Calculated properties

r2SCAN ΔSCF on r2SCAN+rVV10 geometries gives a surface Hf atom (bonded to 4 O and 2 F, and to F of the adsorbate; 1.1 Å below the adsorbate-free surface's top heavy atom; one of 2 alike) beside reacted hexafluorobutadiene (split into C4F5 (on Hf and O) and F (on Hf)) on fluorinated (001) surface of monoclinic HfO2 with a bridging F coverage of 7.6 nm⁻² (coverage 0.95 × 10¹⁴ cm⁻²) (remark: its lab check passed, but had no case like this; one of several forms of this termination; the surface is metastable, as it has a lower form; its calibration, in a metal, may not carry over; other products may be lower; less sure for a transition metal in a compound) an E_B(Hf 4f7/2) (adsorbate-free surface E_vac = 0, calibrated to one experimental line) of 22.71 eV.